Simulation summary

formula	symmetry	case	method	local spin population from Voronoi analysis [electrons]
diamond cubic elemental silicon	Fd-3m, cubic	C_i–N_i, charge 0, spin 1/2, about Cs symmetry, nucleus: Si with 4 Si at 2.33 to 2.36 Å, 5.14 Å from the atom with the most spin, mean of 2 alike	r2SCAN on HSE06 geometries	0.016